According to DFT (PBEsol), In2Pb4Sn (space group R-3m) has a logarithmic average phonon frequency ω_log of 5.1 meV, a defect-free London length λL of 36 nm, an intrinsic coherence length ξ0 of 112 nm, a spread of SC gap Δ(k) over the FS of 34 % and a λep⟨(ħω)²⟩ of 52 meV².
At the DFT (PBEsol) level, LiAuGe (space group F-43m) shows a logarithmic average phonon frequency ω_log of 8.3 meV, a defect-free London length λL of 35 nm, an intrinsic coherence length ξ0 of 351 nm, a spread of SC gap Δ(k) over the FS of 11 % and a λep⟨(ħω)²⟩ of 164 meV².
At the DFT (PBEsol) level, Ti4RhC3 (space group R-3m) shows a logarithmic average phonon frequency ω_log of 17.9 meV and a λep⟨(ħω)²⟩ of 154 meV².
According to DFT (PBEsol), AcRhH3 (space group Pm-3m) has a logarithmic average phonon frequency ω_log of 22.6 meV, a defect-free London length λL of 43 nm, an intrinsic coherence length ξ0 of 216 nm, a spread of SC gap Δ(k) over the FS of 50 % and a λep⟨(ħω)²⟩ of 1901 meV².
According to DFT (PBEsol), BaAlSn (space group P-6m2) has a logarithmic average phonon frequency ω_log of 9.3 meV, a defect-free London length λL of 108 nm, an intrinsic coherence length ξ0 of 66 nm, a spread of SC gap Δ(k) over the FS of 20 %, a λep⟨(ħω)²⟩ of 128 meV² and a thermodynamic critical field Hc at 0 K of 34 mT.
According to DFT (PBEsol), Os2Pd2Be3 (space group I4/mmm) has a logarithmic average phonon frequency ω_log of 22.5 meV and a λep⟨(ħω)²⟩ of 265 meV².
At the DFT (PBEsol) level, AcTc2Si2 (space group I4/mmm) shows a logarithmic average phonon frequency ω_log of 14.3 meV, a defect-free London length λL of 66 nm, an intrinsic coherence length ξ0 of 94 nm, a spread of SC gap Δ(k) over the FS of 74 % and a λep⟨(ħω)²⟩ of 271 meV².
At the DFT (PBEsol) level, CsCl-type MgRh (space group Pm-3m) shows a logarithmic average phonon frequency ω_log of 13.7 meV, a λep⟨(ħω)²⟩ of 55 meV² and a thermodynamic critical field Hc at 0 K of 0 mT.
According to DFT (PBEsol), L12 ScRh3 has a logarithmic average phonon frequency ω_log of 18.0 meV, a defect-free London length λL of 39 nm, an intrinsic coherence length ξ0 of 880 nm and a λep⟨(ħω)²⟩ of 158 meV².
At the DFT (PBEsol) level, L21 YPd2In shows a logarithmic average phonon frequency ω_log of 7.0 meV, a defect-free London length λL of 43 nm, an intrinsic coherence length ξ0 of 575 nm, a spread of SC gap Δ(k) over the FS of 56 % and a λep⟨(ħω)²⟩ of 54 meV².
At the DFT (PBEsol) level, Ti2RuRh (space group Fm-3m) shows a logarithmic average phonon frequency ω_log of 15.3 meV, a defect-free London length λL of 56 nm, an intrinsic coherence length ξ0 of 56 nm, a spread of SC gap Δ(k) over the FS of 55 % and a λep⟨(ħω)²⟩ of 241 meV².
At the DFT (PBEsol) level, K2In7 (space group P-3m1) shows a logarithmic average phonon frequency ω_log of 6.0 meV, a defect-free London length λL of 56 nm, an intrinsic coherence length ξ0 of 207 nm, a spread of SC gap Δ(k) over the FS of 28 % and a λep⟨(ħω)²⟩ of 53 meV².